Calculated properties

Compound & System & Functional & Remark & Result \\
\hline
nitrogen vacancy near the Si$_{4}$O$_{5}$N$_{2}$/Si(001) interface & 1.0 Å into the amorphous Si4O5N2 from interface 2, at a site bonded to 3 Si, Fermi level at the VBM of Si, against N2 molecules & r2SCAN & one site in one model; the defect moves or rebonds away from this site; not checked against measurements & formation energy of the +1 charge state 3.25 eV; formation energy of the 0 charge state 3.46 eV; formation energy of the -1 charge state 4.45 eV \\
F on O's site in amorphous In-Ga oxide (In:Ga = 1:1) & at an O site originally bonded to In at 2.05 Å, In at 2.06 Å, In at 2.09 Å, Fermi level at the conduction band minimum, against ½F2 and ½O2 & DD-PBE0 & a learned potential made the glass; not checked against measurements; one site in one model; the ion has left its site, so it's more like an interstitial near a neutral vacancy & energy required to form the defect in charge state -1 -0.01 eV \\
oxygen interstitial close to the amorphous Al$_{2}$O$_{3}$/amorphous InGa$_{3}$Zn$_{2}$O$_{8}$ interface & 0.9 Å into the amorphous InGa3Zn2O8 from interface 2, bonded to 1 Al + 1 In + 1 O at charge +2, bonded to 1 Ga + 1 In + 1 Zn at charge -2, Fermi level at the VBM of amorphous InGa3Zn2O8, against O2 molecules & r2SCAN & one site in one model; includes a wider rearrangement of the stack; the defect moves or rebonds away from this site; not converged with the cell's size; its depth differs with its charge; not checked against measurements & formation energy of the -1 charge state 1.58 eV; formation energy of the -2 charge state 2.03 eV \\
SiH$_{3}$SiH* on Si-terminated t-MoSi$_{2}$(112) & - & r2SCAN+rVV10//rev-vdW-DF2 & the same calculation in rev-vdW-DF2 missed its lab check & ΔE$_{f}$ [SiH$_{4}$(g)/H$_{2}$(g) reference] -0.84 eV \\